First-principles data

Q: What does DFT-r2SCAN give for cubic diamond (Fd-3m) with 0.781% substitution of C by Te (dopant density 1.4×10²¹ cm⁻³) (periodic array of neutral dopants, at the undoped r2SCAN lattice, site symmetry 3m) (remark: not checked against measurements; another form is close in energy, and other methods may prefer it)?
A: The mean NN distance dNN of Te is 1.915 angstrom, the length of the shortest bond to tellurium is 1.902 angstrom, the largest first-shell Te–neighbor separation is 1.955 angstrom, the Te displacement from the substitutional site is 0.24 angstrom, the mean bond distance between the atom to be replaced and its first neighbours in the perfect host crystal is 1.541 angstrom and the calculated bandgap variation arising from impurity-induced lattice strain alone is -0.062 eV.